Simulation summary

Ge(100)-(2×1) + 1 H per dimer atom + 1.6 O/nm², 1.28 nm² cell / RPBE//r²SCAN+rVV10 (remark: a rebuilt layer, which a real surface needn't reach; r2SCAN+rVV10 missed its lab check on level shifts) / change in the vacuum level from the unmodified surface, with potentials aligned deep in the slab: 0.05 eV
β-Si3N4(10-10) with 4.5 NH2 and 4.5 NH per nm², after replacing 3.0 NH2 per nm² by Cl, 1.32 nm² cell / HSE06//r²SCAN+rVV10 / change in the vacuum level from the unmodified surface, with potentials aligned deep in the slab: 1.10 eV
H-terminated diamond(100)-(2×1), one H per dimer atom, at an adsorbed HCl density of 1.0 per nm², 1.01 nm² cell / rev-vdW-DF2//r²SCAN+rVV10 (remark: a rebuilt layer, which a real surface needn't reach; r2SCAN+rVV10 missed its lab check on level shifts) / change in the vacuum level from the unmodified surface, with potentials aligned deep in the slab: 0.33 eV
a rearranged form of α-cristobalite SiO2(101) with NH2, after replacing 4.9 NH2 per nm² by F, 1.63 nm² cell / RPBE//r²SCAN+rVV10 (remark: a rebuilt layer, which a real surface needn't reach; the surface is metastable, as it has a lower form) / change in the vacuum level from the unmodified surface, with potentials aligned deep in the slab: 2.00 eV
GaN(10-10), with one OH on each top Ga and one H on each top N, after adsorbing 8.1 HCl per nm², 0.99 nm² cell / r²SCAN+rVV10 (remark: a rebuilt layer, which a real surface needn't reach) / change in the vacuum level from the unmodified surface, with potentials aligned deep in the slab: 1.78 eV
rearranged form of fluorinated α-Al2O3(1-102), with terminal F and bridging F, after replacing 4.9 O per nm² by 2 F each, 1.22 nm² cell / r²SCAN+rVV10 (remark: a rebuilt layer, which a real surface needn't reach) / change in the vacuum level from the unmodified surface, with potentials aligned deep in the slab: 0.95 eV
tetragonal SrTiO₃(001) with a SrO top layer, initially bare, after 0.8 HF per nm² are adsorbed, 1.21 nm² cell / r²SCAN+rVV10 / change in the vacuum level from the unmodified surface, with potentials aligned deep in the slab: 0.54 eV
initially bare Cu2O(111), after adsorbing 9.7 HBr per nm², 1.24 nm² cell / rev-vdW-DF2//r²SCAN+rVV10 (remark: a rebuilt layer, which a real surface needn't reach) / change in the vacuum level from the unmodified surface, with potentials aligned deep in the slab: 0.13 eV